First-principles data

| Crystal | Space group | Functional | Energy of formation [eV/atom] |
|---|---|---|---|
| Li$_{2}$ThGeSeS$_{3}$ | Pm, #6 | HSE06 | -1.3 |
| Zn$_{3}$STe$_{2}$ | Imm2, #44 | PBEsol | -0.5 |